ordered Ba0.5Sr0.5Sb2 (Pm) by r2SCAN+rVV10 -> imaginary dielectric function ε2 (interband only) at 3 eV 15, imaginary dielectric function ε2 (interband only) at 5 eV 7.9
LiNiGa intermetallic (P6_3/mmc) by r2SCAN -> imaginary dielectric function ε2 (interband only) at 0.5 eV 33, imaginary dielectric function ε2 (interband only) at 0.75 eV 31, imaginary dielectric function ε2 (interband only) at 1 eV 21, imaginary dielectric function ε2 (interband only) at 1.25 eV 19, imaginary dielectric function ε2 (interband only) at 1.5 eV 16, imaginary dielectric function ε2 (interband only) at 2 eV 9.4
LaScSi (P4/nmm) by r2SCAN -> imaginary dielectric function ε2 (interband only) at 3 eV 12, imaginary dielectric function ε2 (interband only) at 5 eV 6.2
Sr2Mg5Ag4 intermetallic (Immm) by r2SCAN -> imaginary dielectric function ε2 (interband only) at 0.5 eV 114, imaginary dielectric function ε2 (interband only) at 0.75 eV 61, imaginary dielectric function ε2 (interband only) at 1 eV 34, imaginary dielectric function ε2 (interband only) at 1.25 eV 22, imaginary dielectric function ε2 (interband only) at 1.5 eV 15, imaginary dielectric function ε2 (interband only) at 2 eV 8.2